With DFT-r2SCAN, we obtain for Zr4N (space group Cmce) a mean ε2 of the transitions between bands from 800 to 2500 nm of 38.3, a mean absorption of a small sphere in water from 700 to 1350 nm of 4.7 μm² per μm³ and a mean absorption of a small sphere in water from 400 to 700 nm of 15.9 μm² per μm³.

With DFT-r2SCAN, we obtain for YAgAl2 (space group Cmcm) a mean ε2 of the transitions between bands from 800 to 2500 nm of 27.6, a mean absorption of a small sphere in water from 700 to 1350 nm of 4.7 μm² per μm³ and a mean absorption of a small sphere in water from 400 to 700 nm of 13.0 μm² per μm³.

Calculations on MnPd4Au3 (space group I4/mmm) with DFT-r2SCAN yield a mean ε2 of the transitions between bands from 800 to 2500 nm of 34.2, a mean absorption of a small sphere in water from 700 to 1350 nm of 5.1 μm² per μm³ and a mean absorption of a small sphere in water from 400 to 700 nm of 16.9 μm² per μm³.

Calculations on Sc6Ni2Si (space group Immm) with DFT-r2SCAN yield a mean ε2 of the transitions between bands from 800 to 2500 nm of 39.8, a mean absorption of a small sphere in water from 700 to 1350 nm of 5.5 μm² per μm³ and a mean absorption of a small sphere in water from 400 to 700 nm of 17.3 μm² per μm³.

Calculations on TaGe (space group Pnma) with DFT-r2SCAN yield a mean ε2 of the transitions between bands from 800 to 2500 nm of 29.9, a mean absorption of a small sphere in water from 700 to 1350 nm of 5.9 μm² per μm³ and a mean absorption of a small sphere in water from 400 to 700 nm of 11.5 μm² per μm³.

With DFT-r2SCAN, we obtain for V6Mo5Fe (space group Immm) a mean ε2 of the transitions between bands from 800 to 2500 nm of 54.4, a mean absorption of a small sphere in water from 700 to 1350 nm of 3.4 μm² per μm³ and a mean absorption of a small sphere in water from 400 to 700 nm of 10.0 μm² per μm³.

Calculations on Zr2InN (space group P63/mmc) with DFT-r2SCAN yield a mean ε2 of the transitions between bands from 800 to 2500 nm of 27.3, a mean absorption of a small sphere in water from 700 to 1350 nm of 4.8 μm² per μm³ and a mean absorption of a small sphere in water from 400 to 700 nm of 14.5 μm² per μm³.

Calculations on TiSnSb (space group Fddd) with DFT-r2SCAN yield a mean ε2 of the transitions between bands from 800 to 2500 nm of 38.0, a mean absorption of a small sphere in water from 700 to 1350 nm of 4.4 μm² per μm³ and a mean absorption of a small sphere in water from 400 to 700 nm of 10.3 μm² per μm³.